## gamma-Bi2MoO6
a photodiode's simulation (drift-diffusion, with HSE06's gap and AMSET on r2SCAN's bands) results
remark: for evenly absorbed light, since the calculation absorbs none
photodetector bandwidth: 2.71 GHz
photocurrent density at saturation: 3750.7 A/cm²

## hexagonal antimony arsenide (0001) [#186]
r2SCAN+D4 results
γ_surf: 0.18 J/m^2